Simulation summary

compound	symmetry	functional	atomic volume [A^3/atom]
rhombohedral RbLi2YBr6	R3	r²SCAN+rVV10	29
LuZn3	Pnma	DFT (r2SCAN)	17